TaNi3 in contact with 3C-SiC (001) | r2SCAN with HSE06 band edges (remark: this method failed its lab check) | Schottky barrier to the conduction band: 0.53 eV | Schottky barrier to the valence band: 1.69 eV